First-principles data

[SevenNet-0 (machine-learned potential)] IrCo2TiSi5 in #156, +1% biaxial strain in the (0001) plane: elastic strain energy = 1.577 meV per atom, average in-plane stress (tensile positive) = 1.779 GPa
[MACE-MPA-0 (machine-learned potential)] MoN in #194, +1.5% shear strain between [0001] and [11-20]: elastic strain energy = 1.359 meV per atom, shear stress τ = 2.921 GPa
[PET-OMat-S (machine-learned potential)] Bi2O2Se in #139, -0.8% uniaxial strain along [100]: elastic strain energy = 0.515 meV per atom, tension-positive uniaxial stress = -0.979 GPa
[GFN1-xTB (tight binding)] VTiN2 in #166, -1.5% biaxial strain in the (0001) plane: elastic strain energy = 4.487 meV per atom, average in-plane stress (tensile positive) = -6.607 GPa
[HSE06] Sc5Ge3 in #193, -3% biaxial strain in the (0001) plane: elastic strain energy = 30.74 meV per atom, average in-plane stress (tensile positive) = -8.632 GPa
[r2SCAN] La2Sn2O7 in Fd-3m, +1.5% shear strain between [001] and [110]: elastic strain energy = 0.900 meV per atom, shear stress τ = 1.371 GPa
[GFN1-xTB (tight binding)] Al5Ga3PAs7 in #6, -1.6% uniaxial strain along [001]: elastic strain energy = 1.711 meV per atom, tension-positive uniaxial stress = -1.534 GPa
[MACE-MPA-0 (machine-learned potential)] IrRu in #164, -1% biaxial strain in the (0001) plane: elastic strain energy = 7.481 meV per atom, average in-plane stress (tensile positive) = -8.700 GPa